First-principles data

4H-SiC, B atom occupying a C lattice site, 1×10²⁰ neutral defects per cm³ on C k sites of the 4H polytype, 1 unpaired electron each, orientationally averaged by PBEsol (partly with r2SCAN force constants) + T-matrix and Boltzmann transport (remark: the same calculation in r2SCAN missed its lab check; leaves out scattering by the defect's spin or reorientation; rough, as its electronic state depends on the k-points; the force constants are rough; sensitive to a small gap between the defect's levels) -> lattice thermal conductivity κL at 300 K in the mass-only approximation for defect scattering 425 W/(m·K), lattice thermal conductivity κL at 300 K including only the force-constant perturbation of the defect 232 W/(m·K)